Simulation summary

crystal	case	functional	remark	result
anatase TiO₂:Ca,Ta (1 Ca and 2 Ta at Ti sites, 16-formula-unit cell)	space group P1, fully optimized lattice, most stable atomic arrangement found, axes referred to ideal anatase with a ≤ b	LDA	not checked against measurements; includes local shifts around the defects	mean Ti polar displacement ⟨ua⟩ 0.004 Å; average polar shift of Ti in the b direction 0.004 Å; mean polar displacement Δ_Ti along c 0.005 Å
anatase TiO₂:Sc,Mo (2 Sc and 1 Mo at Ti sites, 8-formula-unit cell)	minimum-energy configuration among those tried, stress σ = 0, SG Cm, ideal anatase axes a ≤ b	LDA	not checked against measurements; includes local shifts around the defects	mean Ti polar displacement ⟨ua⟩ 0.000 Å; average polar shift of Ti in the b direction 0.021 Å; mean polar displacement Δ_Ti along c 0.017 Å; ionic polarization P_ion (nominal charges) 2.5 μC/cm²
anatase TiO₂:Ca (1 Ca replacing Ti, 1 O vacancy, 8-formula-unit cell)	minimum-energy configuration among those tried, stress σ = 0, SG Cm, ideal anatase axes a ≤ b	PBEsol	not checked against measurements; the anatase cell is probably only metastable; includes local shifts around the defects	mean Ti polar displacement ⟨ua⟩ 0.000 Å; average polar shift of Ti in the b direction 0.033 Å; mean polar displacement Δ_Ti along c 0.004 Å
Ruddlesden-Popper Sr2TiO4	(001) film at +3% biaxial strain, space group Fmm2, the ideal Ruddlesden-Popper cell's axes a ≤ b	r2SCAN+rVV10	not checked against measurements; functionals give different space groups	mean Ti polar displacement ⟨ua⟩ 0.081 Å; average polar shift of Ti in the b direction 0.081 Å; mean polar displacement Δ_Ti along c 0.000 Å
Zr-substituted perovskite SrTiO₃ (1 Zr on Ti sites per 4 formula units)	(110) thin film with in-plane lattice fixed to that of SrRuO₃, P1 symmetry, pseudocubic notation with a ≤ b	LDA	not checked against measurements; for one orientation of the dopants; omits the quantum motion that keeps real SrTiO3 non-polar; includes local shifts around the defects	mean Ti polar displacement ⟨ua⟩ 0.045 Å; average polar shift of Ti in the b direction 0.039 Å; mean polar displacement Δ_Ti along c 0.038 Å
rutile TiO₂ supercell (8 formula units) containing 1 oxygen vacancy and 1 Mg substituting for Ti	(101) film strained to lattice-match MoO₂, minimum-energy configuration among those sampled, P1 space group, ideal rutile coordinate system	LDA	not checked against measurements; for one orientation of the dopants; undoped rutile TiO2 comes out much too soft; includes local shifts around the defects	mean Ti polar displacement ⟨ua⟩ 0.017 Å; average polar shift of Ti in the b direction 0.006 Å; mean polar displacement Δ_Ti along c 0.095 Å
SrTiO₃ (perovskite, 4 f.u.) with La-for-Sr substitution (×2) and Sr vacancy (×1)	lowest arrangement found, stress-free, space group Amm2, pseudocubic axes a ≤ b ≤ c	LDA	not checked against measurements; omits the quantum motion that keeps real SrTiO3 non-polar; includes local shifts around the defects	mean Ti polar displacement ⟨ua⟩ 0.000 Å; average polar shift of Ti in the b direction 0.041 Å; mean polar displacement Δ_Ti along c 0.000 Å
rutile TiO₂ supercell (8 formula units) containing 1 oxygen vacancy and 2 La substituting for Ti	(101) film strained to lattice-match MoO₂, minimum-energy configuration among those sampled, P1 space group, ideal rutile coordinate system	r2SCAN+rVV10	not checked against measurements; the rutile cell is probably only metastable; the rutile cell is partly reconstructed; for one orientation of the dopants; undoped rutile TiO2 comes out much too soft; includes local shifts around the defects	mean Ti polar displacement ⟨ua⟩ 0.000 Å; average polar shift of Ti in the b direction 0.003 Å; mean polar displacement Δ_Ti along c 0.069 Å; ionic polarization P_ion (nominal charges) 10.9 μC/cm²
rutile-type TiO₂	(100) film at +2% biaxial strain, space group Pnn2, the ideal rutile cell's axes	LDA	not checked against measurements; functionals disagree on how polar it is; undoped rutile TiO2 comes out much too soft	mean Ti polar displacement ⟨ua⟩ 0.000 Å; average polar shift of Ti in the b direction 0.000 Å; mean polar displacement Δ_Ti along c 0.043 Å
4-formula-unit SrTiO₃ perovskite supercell with 1 La substituted for Sr and 1 Al for Ti	most stable configuration found, (001)-oriented film, -3% epitaxial strain, P2 symmetry, pseudocubic a ≤ b	LDA	not checked against measurements; for one orientation of the dopants; omits the quantum motion that keeps real SrTiO3 non-polar; includes local shifts around the defects	mean Ti polar displacement ⟨ua⟩ 0.000 Å; average polar shift of Ti in the b direction 0.000 Å; mean polar displacement Δ_Ti along c 0.008 Å; ionic polarization P_ion (nominal charges) 0.2 μC/cm²
(110)-oriented TiO₂/SiO₂ superlattice in the rutile structure	1 and 3 cation planes in turn, stress-free, space group Pmm2, the ideal rutile cell's axes a ≤ b	PBEsol	not checked against measurements; its symmetry isn't settled; undoped rutile TiO2 comes out much too soft	mean Ti polar displacement ⟨ua⟩ 0.000 Å; average polar shift of Ti in the b direction 0.000 Å; mean polar displacement Δ_Ti along c 0.071 Å; ionic polarization P_ion (nominal charges) 5.9 μC/cm²
TiO₂:Be,H (rutile, 1 Be_Ti + 2 H_i in 16 f.u.)	lowest in energy of the arrangements tried, relaxed to σij = 0, P1 space group, indexed on the ideal rutile cell with a ≤ b	PBEsol	not checked against measurements; the rutile cell is partly reconstructed; the rutile cell can't hold a distortion that may lower it; undoped rutile TiO2 comes out much too soft; includes local shifts around the defects	mean Ti polar displacement ⟨ua⟩ 0.000 Å; average polar shift of Ti in the b direction 0.020 Å; mean polar displacement Δ_Ti along c 0.041 Å
Hf-substituted perovskite SrTiO₃ (1 Hf on Ti sites per 4 formula units)	epitaxial (001) film, -3% in-plane biaxial strain, P4 symmetry, axes apc ≤ bpc	LDA	not checked against measurements; for one orientation of the dopants; omits the quantum motion that keeps real SrTiO3 non-polar; includes local shifts around the defects	mean Ti polar displacement ⟨ua⟩ 0.000 Å; average polar shift of Ti in the b direction 0.000 Å; mean polar displacement Δ_Ti along c 0.106 Å
rutile TiO₂ supercell (8 formula units) with 5 Hf substituting for Ti	one SQS supercell, lattice relaxed at 0 GPa, space group Imm2, axes as in ideal rutile with a ≤ b	LDA	not checked against measurements; undoped rutile TiO2 comes out much too soft; includes local shifts around the defects	mean Ti polar displacement ⟨ua⟩ 0.091 Å; average polar shift of Ti in the b direction 0.091 Å; mean polar displacement Δ_Ti along c 0.000 Å
Ruddlesden-Popper Sr5Ti4O13	(001) film at +3% biaxial strain, space group Cmc21, the ideal Ruddlesden-Popper cell's axes a ≤ b	PBEsol	not checked against measurements	mean Ti polar displacement ⟨ua⟩ 0.131 Å; average polar shift of Ti in the b direction 0.131 Å; mean polar displacement Δ_Ti along c 0.000 Å
a (001) superlattice of anatase TiO2 and HfO2	1 and 1 cation planes in turn, stress-free, space group C2, the ideal anatase cell's axes a ≤ b	LDA	not checked against measurements	mean Ti polar displacement ⟨ua⟩ 0.086 Å; average polar shift of Ti in the b direction 0.086 Å; mean polar displacement Δ_Ti along c 0.000 Å
SrTiO₃ in its perovskite form	(111) film clamped to the lattice of SrRuO3, space group R3c, pseudocubic axes a ≤ b ≤ c	PBEsol	not checked against measurements; functionals disagree on whether it's polar; omits the quantum motion that keeps real SrTiO3 non-polar	mean Ti polar displacement ⟨ua⟩ 0.053 Å; average polar shift of Ti in the b direction 0.053 Å; mean polar displacement Δ_Ti along c 0.052 Å
Sn-substituted perovskite CaTiO₃ (5 Sn on Ti sites per 8 formula units)	one SQS realization, zero-stress geometry, s.g. P1, a ≤ b ≤ c in pseudocubic notation	PBEsol	not checked against measurements; includes local shifts around the defects	mean Ti polar displacement ⟨ua⟩ 0.066 Å; average polar shift of Ti in the b direction 0.000 Å; mean polar displacement Δ_Ti along c 0.068 Å; ionic polarization P_ion (nominal charges) 5.4 μC/cm²
a (111) superlattice of perovskite SrTiO3 and BaTiO3	2 and 2 cation planes in turn, stress-free, space group Cm, pseudocubic axes a ≤ b ≤ c	r2SCAN+rVV10	not checked against measurements; omits the quantum motion that keeps real SrTiO3 non-polar	mean Ti polar displacement ⟨ua⟩ 0.073 Å; average polar shift of Ti in the b direction 0.074 Å; mean polar displacement Δ_Ti along c 0.083 Å
perovskite CaTiO3 with 2 La for Ca and 2 Al for Ti in 8 formula units	one quasi-random cell, stress-free, space group P1, pseudocubic axes a ≤ b ≤ c	PBEsol	not checked against measurements; the perovskite cell's tilts and polarity may come from its cation order; includes local shifts around the defects	mean Ti polar displacement ⟨ua⟩ 0.005 Å; average polar shift of Ti in the b direction 0.021 Å; mean polar displacement Δ_Ti along c 0.034 Å
Ruddlesden-Popper Sr₃Ti₂O₇ with 1 Al and 1 Nb substituting for Ti per 2 formula units	lowest arrangement found, stress-free, space group Amm2, the ideal Ruddlesden-Popper cell's axes a ≤ b	PBEsol	not checked against measurements; includes local shifts around the defects	mean Ti polar displacement ⟨ua⟩ 0.000 Å; average polar shift of Ti in the b direction 0.000 Å; mean polar displacement Δ_Ti along c 0.046 Å; ionic polarization P_ion (nominal charges) 1.2 μC/cm²
perovskite-phase SrTiO₃ with 1 scandium and 1 tantalum co-substituted for titanium in every 4 formula units	stress-free P1 cell, most stable ordering found, pseudocubic frame with a ≤ b ≤ c	PBEsol	not checked against measurements; functionals disagree on how polar it is; omits the quantum motion that keeps real SrTiO3 non-polar; includes local shifts around the defects	mean Ti polar displacement ⟨ua⟩ 0.075 Å; average polar shift of Ti in the b direction 0.075 Å; mean polar displacement Δ_Ti along c 0.007 Å
rutile TiO2 with 1 Sn for Ti in 8 formula units	(110) film clamped to the lattice of MoO2, space group Cm, the ideal rutile cell's axes a ≤ b	PBEsol	not checked against measurements; undoped rutile TiO2 comes out much too soft; includes local shifts around the defects	mean Ti polar displacement ⟨ua⟩ 0.031 Å; average polar shift of Ti in the b direction 0.031 Å; mean polar displacement Δ_Ti along c 0.001 Å
rutile TiO2 with 1 Bi for Ti and 1 Ta for Ti in 8 formula units	lowest arrangement found, stress-free, space group Cm, the ideal rutile cell's axes a ≤ b	LDA	not checked against measurements; undoped rutile TiO2 comes out much too soft; includes local shifts around the defects	mean Ti polar displacement ⟨ua⟩ 0.086 Å; average polar shift of Ti in the b direction 0.086 Å; mean polar displacement Δ_Ti along c 0.042 Å
anatase-phase TiO₂ with 1 La substituted for Ti and 1 H inserted interstitially in a cell of 8 formula units	space group P1, fully optimized lattice, most stable atomic arrangement found, axes referred to ideal anatase with a ≤ b	r2SCAN+rVV10	not checked against measurements; includes local shifts around the defects	mean Ti polar displacement ⟨ua⟩ 0.038 Å; average polar shift of Ti in the b direction 0.032 Å; mean polar displacement Δ_Ti along c 0.056 Å
8-formula-unit CaTiO₃ perovskite supercell with 4 Y substituted for Ca and 4 Al for Ti	one SQS realization, zero-stress geometry, s.g. P1, a ≤ b ≤ c in pseudocubic notation	PBEsol	not checked against measurements; the perovskite cell's tilts and polarity may come from its cation order; includes local shifts around the defects	mean Ti polar displacement ⟨ua⟩ 0.012 Å; average polar shift of Ti in the b direction 0.017 Å; mean polar displacement Δ_Ti along c 0.011 Å
a (111) superlattice of perovskite SrTiO3 and LaAlO3	2 and 2 cation planes in turn, stress-free, space group P1, pseudocubic axes a ≤ b ≤ c	PBEsol	not checked against measurements; functionals give different space groups; omits the quantum motion that keeps real SrTiO3 non-polar	mean Ti polar displacement ⟨ua⟩ 0.033 Å; average polar shift of Ti in the b direction 0.033 Å; mean polar displacement Δ_Ti along c 0.033 Å
perovskite PbTiO3	stress-free, space group P4mm, pseudocubic axes a ≤ b ≤ c	r2SCAN+rVV10	not checked against measurements; functionals give different forms of the perovskite cell	mean Ti polar displacement ⟨ua⟩ 0.000 Å; average polar shift of Ti in the b direction 0.000 Å; mean polar displacement Δ_Ti along c 0.354 Å
(110)-oriented TiO₂/HfO₂ superlattice in the rutile structure	3/1 cation-plane stacking, zero stress, Pm symmetry, ideal rutile axes a ≤ b	PBEsol	not checked against measurements; the rutile cell can't hold a distortion that may lower it; undoped rutile TiO2 comes out much too soft	mean Ti polar displacement ⟨ua⟩ 0.038 Å; average polar shift of Ti in the b direction 0.038 Å; mean polar displacement Δ_Ti along c 0.019 Å
Zr-substituted perovskite SrTiO₃ (1 Zr on Ti sites per 4 formula units)	(001) thin film with in-plane lattice fixed to that of SrVO₃, P4 symmetry, pseudocubic notation with a ≤ b	r2SCAN+rVV10	not checked against measurements; for one orientation of the dopants; omits the quantum motion that keeps real SrTiO3 non-polar; includes local shifts around the defects	mean Ti polar displacement ⟨ua⟩ 0.000 Å; average polar shift of Ti in the b direction 0.000 Å; mean polar displacement Δ_Ti along c 0.129 Å
Ba-substituted perovskite SrTiO₃ (4 Ba on Sr sites per 8 formula units)	one quasi-random cell, (001) film clamped to the lattice of SrVO3, space group P42mc, pseudocubic axes a ≤ b	LDA	not checked against measurements; for one orientation of the dopants; omits the quantum motion that keeps real SrTiO3 non-polar; includes local shifts around the defects	mean Ti polar displacement ⟨ua⟩ 0.000 Å; average polar shift of Ti in the b direction 0.000 Å; mean polar displacement Δ_Ti along c 0.225 Å
rutile cell of 8 TiO₂ formula units in which 1 N and 1 F occupy O sites	stress-free Cm structure, most stable atomic arrangement found, ideal rutile cell setting (a ≤ b)	r2SCAN+rVV10	not checked against measurements; undoped rutile TiO2 comes out much too soft; includes local shifts around the defects	mean Ti polar displacement ⟨ua⟩ 0.012 Å; average polar shift of Ti in the b direction 0.012 Å; mean polar displacement Δ_Ti along c 0.022 Å; ionic polarization P_ion (nominal charges) 5.8 μC/cm²